HSE06 ΔSCF on r²SCAN geometries gives a complex of carbon substituting for oxygen and tantalum substituting for hafnium in HfZrO<sub>4</sub> (Pc) (polar orthorhombic phase, Hf and Zr in alternate (001) planes, charge -1, on the O site with 2 Hf at 2.12 to 2.24 Å and 2 Zr at 2.15 to 2.26 Å, atom: Ta with 1 C at 1.94 Å and 6 O at 2.00 to 2.29 Å, part of the defect) (remark: such values missed their lab check, which had only other elements; the frozen core may make Ta's shifts 10 to 20% too large) a core-level Ta 4f binding-energy shift (relative to Ta on Hf's site at charge +1) of -2.02 eV.